Simulation summary

compound  symmetry  theory  result
Au6Ag  P4/mmm  hybrid DFT (HSE06)  density of states within about 0.2 eV of the Fermi level 0.198 states/eV per atom
AsBeHSr  #156  DFT (r2SCAN)  mean electron effective mass 0.56 m_e